| formula | symmetry | system | theory | remark | surface energy [J/m²] | lab value |
|---|---|---|---|---|---|---|
| C2NbTi(110) surface | P4/mmm, #123 | thickness t = 6.6 Å | DFT (PBE) | doubtful: it includes the strain energy of another functional's geometry | 1.40 | - |
| S3SnSr(010) surface | Pnma, #62 | thickness t = 3.9 Å | MACE-MPA-0 (machine-learned potential) | - | 0.16 | - |
| AgPbSn(110) surface | Fmmm, #69 | thickness t = 9.9 Å | MACE-MPA-0 (machine-learned potential) | - | 0.40 | - |
| LaSn2(100) surface | Cmmm, #65 | thickness t = 9.1 Å | SevenNet-0 (machine-learned potential) | - | 0.60 | - |
| NaCl-type SrTe(110) surface | - | thickness t = 4.8 Å | MACE-MPA-0 (machine-learned potential) | - | 0.47 | - |
| NiSi(010) surface | Pmmn, #59 | thickness t = 9.8 Å | SevenNet-l3i5 (machine-learned potential) | doubtful | 1.54 | - |
| HLi4N(001) surface | I4_1/a, #88 | thickness t = 12.3 Å | DFT-LDA | - | 1.02 | - |
| N3VZr2(10-10) surface | P-3m1, #164 | thickness t = 5.4 Å | DFT-LDA | doubtful: it includes the strain energy of another functional's geometry | 2.65 | - |
| B1 NSc(001) surface | - | thickness t = 13.6 Å | DFT (PBEsol) | doubtful: it includes the strain energy of another functional's geometry | 1.38 | - |
| AuPbY(110) surface | F-43m, #216 | thickness t = 7.1 Å | DFT (PBE) | - | 1.03 | - |
| antifluorite Ir2P(111) surface | - | thickness t = 19.4 Å | PET-OMat-S (machine-learned potential) | - | 1.92 | - |
| O4TiV(010) surface | Cmmm, #65 | thickness t = 9.8 Å | DFT (PBEsol) | - | 0.53 | - |
| CoRh(100) surface | Pmmn, #59 | thickness t = 6.5 Å | DFT-LDA | - | 3.05 | - |
| face-centered cubic Au(311) surface | - | thickness t = 13.8 Å | DFT (PBE) | - | 0.86 | Au (fcc, Fm-3m): mean surface energy = 1.4 J/m² |
| AuCuAl4 | Cmme | (110) surface, 6.6 Å film | r2SCAN meta-GGA | doubtful: it includes the strain energy of another functional's geometry | 0.93 | - |
| Ni2RuSi6(100) surface | I4/mmm, #139 | thickness t = 7.8 Å | DFT (PBE) | - | 1.25 | - |